NiCo₅Se₈ (F4̄3m) by r2SCAN -> spontaneous magnetization 0.050 T, spin polarization P at the Fermi energy 64 %
Mn₂Pd₅Al (Pbam) by r2SCAN -> spontaneous magnetization 0.93 T, spin polarization P at the Fermi energy 49 %